First-principles data

Compound	Symmetry	Method	Result
orthorhombic Pb3ZrTi2O9	Pmm2, orthorhombic	r2SCAN	occupation n_6s per Pb atom 1.8; DOS-weighted average of E − E_VBM over occupied Pb 6s states -5.65 eV; occupation n_6p per Pb atom 0.9; DOS-weighted average of E − E_VBM over occupied Pb 6p states -3.40 eV; occupation n_4d per Zr atom 1.8; DOS-weighted average of E − E_VBM over occupied Zr 4d states -3.59 eV
cubic La3Rh6Sb2	Im-3m, cubic	r2SCAN	occupation n_5s per Sb atom 1.5; occupied Sb 5s band center relative to the Fermi level -9.84 eV; occupation n_5p per Sb atom 3.3; occupied Sb 5p band center relative to the Fermi level -3.50 eV
tetragonal Ba2Pd4SnAs3	P-4m2, tetragonal	r2SCAN	occupation n_5p per Ba atom 6.0; occupied Ba 5p band center relative to the Fermi level -13.27 eV; occupation n_4d per Pd atom 9.3; occupied Pd 4d band center relative to the Fermi level -3.12 eV; occupation n_5s per Sn atom 1.6; occupied Sn 5s band center relative to the Fermi level -7.24 eV
orthorhombic La5CoGa2	Pbam, orthorhombic	r2SCAN	occupation n_4s per Ga atom 1.2; occupied Ga 4s band center relative to the Fermi level -5.67 eV; occupation n_4p per Ga atom 2.1; occupied Ga 4p band center relative to the Fermi level -1.07 eV
ScInGeBr6	P312	r2SCAN+rVV10	occupation n_4p per Ge atom 1.6; occupation n_4p per Br atom 5.3; DOS-weighted average of E − E_VBM over occupied Br 4p states -2.77 eV
CrZrO4	P1	r2SCAN+U	occupation n_3d per Cr atom 3.9; DOS-weighted average of E − E_VBM over occupied Cr 3d states -3.27 eV; occupation n_4d per Zr atom 1.7; DOS-weighted average of E − E_VBM over occupied Zr 4d states -4.01 eV; occupation n_2p per O atom 4.9; DOS-weighted average of E − E_VBM over occupied O 2p states -3.20 eV
monoclinic La4Ru2Au	Cc, monoclinic	r2SCAN	occupation n_5d per La atom 2.1; occupied La 5d band center relative to the Fermi level -1.96 eV; occupation n_4f per La atom 0.2; occupied La 4f band center relative to the Fermi level -1.75 eV; occupation n_4d per Ru atom 7.4; occupied Ru 4d band center relative to the Fermi level -1.98 eV
rhombohedral CaMg2Pd2Ge2	R-3m, rhombohedral	r2SCAN	occupation n_4d per Pd atom 9.5; occupied Pd 4d band center relative to the Fermi level -3.10 eV; occupation n_4s per Ge atom 1.6; occupied Ge 4s band center relative to the Fermi level -8.50 eV; occupation n_4p per Ge atom 3.7; occupied Ge 4p band center relative to the Fermi level -2.44 eV
monoclinic In2AlCrS6	C2/c, monoclinic	r2SCAN	occupation n_5s per In atom 0.9; DOS-weighted average of E − E_VBM over occupied In 5s states -6.59 eV; occupation n_5p per In atom 1.5; occupation n_3p per Al atom 1.7; occupation n_3d per Cr atom 4.6; DOS-weighted average of E − E_VBM over occupied Cr 3d states -2.18 eV
monoclinic RbHgInI4	C2/m, monoclinic	r2SCAN+rVV10	occupation n_4p per Rb atom 6.0; DOS-weighted average of E − E_VBM over occupied Rb 4p states -10.82 eV; occupation n_5d per Hg atom 10; DOS-weighted average of E − E_VBM over occupied Hg 5d states -4.69 eV; occupation n_5s per In atom 1.1; DOS-weighted average of E − E_VBM over occupied In 5s states -6.47 eV
orthorhombic Au3Al2	Pnma, orthorhombic	r2SCAN	occupation n_5d per Au atom 9.6; occupied Au 5d band center relative to the Fermi level -5.42 eV; occupation n_3p per Al atom 2.3; occupied Al 3p band center relative to the Fermi level -4.22 eV
cubic VRhGa2	Fm-3m, cubic	r2SCAN	occupation n_4p per Ga atom 2.2; occupied Ga 4p band center relative to the Fermi level -3.83 eV
triclinic C9H10HoNO9	P-1, triclinic	r2SCAN+rVV10	occupation n_2p per N atom 3.7; DOS-weighted average of E − E_VBM over occupied N 2p states -6.49 eV; occupation n_1s per H atom 0.5; DOS-weighted average of E − E_VBM over occupied H 1s states -6.13 eV; occupation n_5d per Ho atom 1.2; DOS-weighted average of E − E_VBM over occupied Ho 5d states -4.70 eV
Pd3SbO8	R-3m	r2SCAN	occupation n_4d per Pd atom 8.0; occupied Pd 4d band center relative to the Fermi level -4.83 eV; occupation n_5s per Sb atom 0.8; occupied Sb 5s band center relative to the Fermi level -9.41 eV; occupation n_5p per Sb atom 1.0; occupied Sb 5p band center relative to the Fermi level -6.40 eV
monoclinic Zr2TaC2	C2/c, monoclinic	r2SCAN	occupation n_4d per Zr atom 2.9; occupied Zr 4d band center relative to the Fermi level -2.60 eV; occupation n_5d per Ta atom 3.7; occupation n_2p per C atom 3.3; occupied C 2p band center relative to the Fermi level -3.65 eV
trigonal ScCo3Al2	P-3m1, trigonal	r2SCAN	occupation n_3d per Sc atom 2.1; occupied Sc 3d band center relative to the Fermi level -2.25 eV; occupation n_3d per Co atom 8.0; occupied Co 3d band center relative to the Fermi level -1.62 eV; occupation n_3p per Al atom 2.4; occupied Al 3p band center relative to the Fermi level -3.41 eV
rhombohedral cobalt metastannate	R3c, rhombohedral	r2SCAN+U	occupation n_2p per O atom 5.1; DOS-weighted average of E − E_VBM over occupied O 2p states -3.30 eV
tetragonal TiNi5Ge	P4/mmm, tetragonal	r2SCAN	occupation n_3d per Ti atom 2.9; occupied Ti 3d band center relative to the Fermi level -3.10 eV; occupation n_3d per Ni atom 8.9; occupied Ni 3d band center relative to the Fermi level -2.49 eV; occupation n_4s per Ge atom 1.5; occupied Ge 4s band center relative to the Fermi level -10.08 eV
triclinic RbNa2MnBr6	P1, triclinic	r2SCAN+U+rVV10	occupation n_4p per Rb atom 6.0; DOS-weighted average of E − E_VBM over occupied Rb 4p states -9.40 eV; occupation n_3d per Mn atom 5.2; DOS-weighted average of E − E_VBM over occupied Mn 3d states -3.82 eV; occupation n_4p per Br atom 5.6; DOS-weighted average of E − E_VBM over occupied Br 4p states -1.52 eV
cubic TiPdPtZn	F-43m, cubic	r2SCAN	occupation n_3d per Zn atom 10; occupied Zn 3d band center relative to the Fermi level -7.52 eV
C20H14O2	P-1	r2SCAN+rVV10	occupation n_2p per C atom 2.8; DOS-weighted average of E − E_VBM over occupied C 2p states -4.34 eV; occupation n_1s per H atom 0.7; DOS-weighted average of E − E_VBM over occupied H 1s states -5.31 eV; occupation n_2p per O atom 4.6; DOS-weighted average of E − E_VBM over occupied O 2p states -2.87 eV
rhombohedral Lu6WO12	R-3, rhombohedral	r2SCAN	occupation n_2p per O atom 4.9; DOS-weighted average of E − E_VBM over occupied O 2p states -2.38 eV
La2Pd3PtSi4	P-4m2	r2SCAN	occupation n_5d per La atom 2.2; occupied La 5d band center relative to the Fermi level -2.71 eV; occupation n_4f per La atom 0.2; occupied La 4f band center relative to the Fermi level -2.19 eV; occupation n_4d per Pd atom 9.2; occupied Pd 4d band center relative to the Fermi level -4.09 eV
Fe3InSn5	P6/mmm	r2SCAN	occupation n_5s per Sn atom 1.5; occupied Sn 5s band center relative to the Fermi level -7.33 eV; occupation n_5p per Sn atom 2.7; occupied Sn 5p band center relative to the Fermi level -3.26 eV